Computed values

Calculations on a P(C) center (site 1 of 2) in carbon (C) (R-3m, No. 166) (1 out of 64) with r²SCAN+rVV10 yield a cell spin magnetic moment of 1 μB and a largest single-site spin moment (m_max) of 0.068 μB.
With DFT (PBEsol), we obtain for a neutral Va(Br) center (14-fold site) in BaHBr2 (P2/m, No. 10) (simulation box of 32 atoms) a mean outward displacement of first-shell atoms from the defect site of -0.260 Å and a maximum displacement of a host atom from its unrelaxed position of 1.172 Å.
Calculations on the CdK2GeO4 (100) surface (I-4, No. 82) (thickness t = 5.9 Å) with HISS yield a calculated energy gap of 4.30 eV.
Calculations on CuPd6Nb (P4/mmm, No. 123) with DFT (LDA) yield a DOS within ~0.4 eV of E_F of 0.771 states/eV per atom.
With DFT (r2SCAN), we obtain for the Fe6MnGe6 (10-11) surface (P6/mmm, No. 191) (thickness t = 7.5 Å) (remark: doubtful) a surface energy γ of 1.29 J m⁻².
With DFT (PBEsol), we obtain for magnesium sulfide (MgS) (P42/mnm, No. 136) a second-order elastic constant C11 of 49.65 GPa, a second-order elastic constant C12 of 51.48 GPa, a second-order elastic constant C13 of 48.75 GPa, a second-order elastic constant C33 of 94.96 GPa and a second-order elastic constant C44 of 15.63 GPa.
Calculations on Pd substituting for Pt (site 3 of 4) in HfPt9Zn2 (P4/mmm) (1 in 18) with DFT (r2SCAN) yield a cell parameter a of 3.947 Å, a c lattice constant of 11.70 Å, a mean dopant-site bond length (CN = 12) of 2.769 Å and a lattice volume change on a per-atom basis of -0.073 %.
With hybrid DFT (HSE06), we obtain for a Bi(As) center in HfBaAs2O8 (P-3, No. 147) (with 16.7% bismuth) a cell parameter a of 5.492 Å, a c lattice constant of 7.588 Å, a mean dopant-site bond length (CN = 4) of 1.971 Å and a lattice volume change on a per-atom basis of 3.566 %.
Calculations on the U2AsN2 (11-20) surface (P-3m1, No. 164) (thickness t = 5.7 Å) with DFT (PBEsol) yield a mean nearest-neighbour (NN) spacing of 2.293 Å, a film thickness t from the outermost nuclear positions of 3.879 Å and a minimum nearest-neighbour distance of 2.126 Å.
With vdW-DF3-opt2, we obtain for the CuSr2O2ClBr (100) surface (I4mm, No. 107) (thickness t = 9.8 Å) (remark: doubtful: it includes the strain energy of another functional's geometry) a surface energy γ of 1.03 J m⁻².
With DFT (r2SCAN), we obtain for P substituting for Sb (8-fold site) in CaZn2Sb2 (Amm2) (1 in 12) a DOS within ~0.4 eV of E_F of 0.104 states/eV per atom.
With r²SCAN+SOC, we obtain for a neutral B(i) center in RhRuBaP2 (I-4m2, No. 119) (simulation box of 25 atoms) a DOS within ~0.4 eV of E_F of 0.301 states/eV per atom.
With DFT (PBEsol), we obtain for the CoRuMgSi (110) surface (F-43m, No. 216) (thickness t = 8.2 Å) a work function φ of 4.22 eV.
With DFT (r2SCAN), we obtain for a Ga(Au) center (next to 10 Au and 2 Sn) in SnAu5 (R32, No. 155) (with 5% gallium) (remark: doubtful) a DOS within ~0.4 eV of E_F of 0.238 states/eV per atom.
With DFT (r2SCAN), we obtain for AlGaMgS3Se (Cm, No. 8) a mean atomic volume of 22.9 Å^3/atom.
Calculations on ZnHgSeTe (P-4m2, No. 115) with hybrid DFT (HSE06) yield a calculated largest energy gap near the Fermi level of 0.720 eV and a calculated highest occupied to lowest unoccupied eigenvalue gap of 0.720 eV.
Calculations on a Hf(Gd) center in half-Heusler NiGdSb (1 out of 8) with HLE16 (remark: doubtful) yield a cell spin magnetic moment of 47.78 μB and a largest single-site spin moment (m_max) of 6.504 μB.
With DFT (PBEsol), we obtain for a Re(W) center in orthorhombic tungsten monoboride (1 out of 14) a substitutional energy of 0.60 eV.
With MACE-MPA-0 (machine-learned potential), we obtain for ZnAg5CuNi (Pmmm, No. 47) a mean atomic volume of 15.9 Å^3/atom.
With rVV10, we obtain for an As(Te) center (next to 1 V and 2 Zr) in VZr3Te8 (R-3m, No. 166) (1 out of 16) a cell parameter a of 7.840 Å, a c lattice constant of 20.82 Å, a mean dopant-site bond length (CN = 3) of 2.625 Å and a lattice volume change on a per-atom basis of -1.195 %.
Calculations on the (10-10) surface of Pd6Sb2P (P-62m) (6.0 Å film) with r²SCAN+SOC yield a DOS within ~0.2 eV of E_F of 0.339 states/eV per atom.
Calculations on a neutral Va(O) center (site 4 of 6) in NbTaSnO6 (Cm, No. 8) (simulation box of 27 atoms) with PBEsol+SOC yield a cell spin magnetic moment of 1.994 μB, a largest single-site spin moment (m_max) of 1.176 μB and a maximum absolute site-resolved orbital moment m_orb of 0.095 μB.
Calculations on the (110) surface of CoNi2Sn4 (C2/m) (11.3 Å film) with DFT (r2SCAN) yield a DOS within ~0.2 eV of E_F of 0.605 states/eV per atom.
With HISS, we obtain for the vacancy-ordered double perovskite rubidium hexabromopalladate (110) surface (thickness t = 14.6 Å) a calculated smallest direct gap of 2.119 eV.